Formula & Case & Method & Remark & H(TS) − H(separated reactants) at 298 K on the singlet (S = 0) surface [kJ mol⁻¹] \\
\hline
gas-phase protolysis SiH(CH3)3 + CH3C(O)OH → SiH(CH3)2(OC(CH3)(O)) + CH4 & - & CCSD(T)//ωB97X-D3(BJ) & the same calculation in ωB97M-V missed its lab check on activation energies & 161.6 \\
oxidative addition reaction Ni(CO)₃ + HF → NiHF(CO)₃ in the gas phase & - & PBE0-D3(BJ)//ωB97X-D3(BJ) & the same calculation in ωB97M-V missed its lab check on activation energies & 162.1 \\
gas-phase ligand-exchange reaction Ti(CH₃)Cl₃ + SiH(CH₃)₃ → TiHCl₃ + Si(CH₃)₄ & - & r²SCAN-D4//ωB97X-D3(BJ) & not checked against measurements & 109.6 \\
protolytic elimination of CH₄ from Pt(CH₃O)(CH₃)(CO)₂ + CH₃OH to form Pt(CH₃O)₂(CO)₂ in the gas phase & - & ωB97M-V//ωB97X-D3(BJ) & this method missed its lab check on activation energies & 194.6 \\
insertion channel of the gas-phase SiF₂ + SiBr₄ reaction leading to SiBr₃SiBrF₂ & - & PW6B95-D3(BJ)//ωB97X-D3(BJ) & the same calculation in ωB97M-V missed its lab check on activation energies & 48.2 \\
protolytic elimination of HBr from SiBr₂F₂ + HF to form SiBrF₃ in the gas phase & - & ωB97M-V//ωB97X-D3(BJ) & this method missed its lab check on activation energies & 100.7 \\
protolysis reaction Al(CH₃)₃(g) + (CH₃)₂NNH₂(g) → Al(CH₃N(CH₃)NH)(CH₃)₂(g) + CH₄(g) & - & ωB97M-V//ωB97X-D3(BJ) & this method missed its lab check on activation energies & 10.9 \\
gas-phase silylation Cu(iPr-amd) + SiHCl3 → Cu(SiCl3) + HiPr-amd & HiPr-amd: N,N'-diisopropylacetamidine, iPr-amd: N,N'-diisopropylacetamidinate & ωB97M-V//ωB97X-D3(BJ) & not checked against measurements; the saddle lies below the separated products & -31.4 \\